Computed values

According to ωB97M-V//ωB97X-D3(BJ), the gas-phase dissociative ionization e⁻ + YHEt2 → YEt2⁺ + H + 2 e⁻ (remark: not checked against measurements) has an Eth (thermochemical, 0 K) of 8.29 eV.

At the ωB97M-V//ωB97X-D3(BJ) level, the gas-phase dissociative electron attachment e⁻ + InMe(OEt) → InMe + OEt⁻ (remark: not checked against measurements) shows an Eth (thermochemical, 0 K) of 0.22 eV.

At the PBE0-D3(BJ)//ωB97X-D3(BJ) level, the gas-phase dissociative electron attachment e⁻ + MoF(OH) → MoF + OH⁻ (remark: not checked against measurements) shows an Eth (thermochemical, 0 K) of 2.49 eV.

At the r²SCAN-D4//ωB97X-D3(BJ) level, the reaction GaH(NH2)(g) + e⁻ → GaH⁻(g) + NH2(g) (remark: not checked against measurements) shows an Eth (thermochemical, 0 K) of 1.97 eV.

According to PBE0-D3(BJ)//ωB97X-D3(BJ), the gas-phase dissociative electron attachment e⁻ + InMe(hfac) → In(hfac) + CH3⁻ (hfac: hexafluoroacetylacetonato) (remark: not checked against measurements) has an Eth (thermochemical, 0 K) of 0.75 eV.

At the ωB97M-V//ωB97X-D3(BJ) level, the gas-phase ion-pair formation e⁻ + Hf(SiMe3)(OMe)3 → Hf(SiMe3)(OMe)2⁺ + OCH3⁻ + e⁻ (remark: not checked against measurements) shows an Eth (thermochemical, 0 K) of 9.64 eV.

At the PBE0-D3(BJ)//ωB97X-D3(BJ) level, the gas-phase dissociative ionization e⁻ + Si(NH2)(OMe)2 → Si(NH2)(OMe) + OCH3⁺ (rearranged) + 2 e⁻ (remark: not checked against measurements) shows an Eth (thermochemical, 0 K) of 10.11 eV.

According to PBE0-D3(BJ)//ωB97X-D3(BJ), the gas-phase dissociative electron attachment e⁻ + c-C4F8 → c-C4F7⁻ + F (parent molecule: octafluorocyclobutane) (remark: not checked against measurements) has an Eth (thermochemical, 0 K) of 1.70 eV.

At the PBE0-D3(BJ)//ωB97X-D3(BJ) level, dissociative electron attachment to gas-phase IrO2Br2 yielding IrOBr2⁻ + O (remark: not checked against measurements) shows an Eth (thermochemical, 0 K) of 0.41 eV.

According to CCSD(T)//ωB97X-D3(BJ), dissociative ionization of gaseous La(SH)3 by electron impact to give La(SH)2 + SH⁺ + 2 e⁻ (remark: not checked against measurements) has an Eth (thermochemical, 0 K) of 14.40 eV.

According to r²SCAN-D4//ωB97X-D3(BJ), the gas-phase dissociative ionization e⁻ + MoCp(NO) → MoCp + NO⁺ + 2 e⁻ (remark: not checked against measurements; a ground state's spin is unsure) has an Eth (thermochemical, 0 K) of 13.36 eV.

At the r²SCAN-D4//ωB97X-D3(BJ) level, the gas-phase dissociative electron attachment e⁻ + nBu → nPr⁻ + CH2 (parent molecule: butyl radical) (remark: not checked against measurements) shows an Eth (thermochemical, 0 K) of 4.16 eV.

At the r²SCAN-D4//ωB97X-D3(BJ) level, dissociative ionization of gaseous Ir(CO)4 by electron impact to give Ir(CO)3 + CO⁺ + 2 e⁻ (remark: not checked against measurements) shows an Eth (thermochemical, 0 K) of 15.47 eV.

According to PBE0-D3(BJ)//ωB97X-D3(BJ), the gas-phase dissociative electron attachment e⁻ + GaCl2(SMe) → GaCl2 + SMe⁻ (remark: not checked against measurements) has an Eth (thermochemical, 0 K) of 1.50 eV.

At the B2GP-PLYP-D3(BJ)//ωB97X-D3(BJ) level, the gas-phase electron–WHF collision process yielding the WF⁺ fragment ion, a neutral H atom and 2 free electrons (remark: not checked against measurements) shows an Eth (thermochemical, 0 K) of 11.00 eV.

According to PBE0-D3(BJ)//ωB97X-D3(BJ), dissociative ionization of gaseous MoCl4(OH) by electron impact to give MoCl4 + OH⁺ + 2 e⁻ (remark: not checked against measurements) has an Eth (thermochemical, 0 K) of 15.39 eV.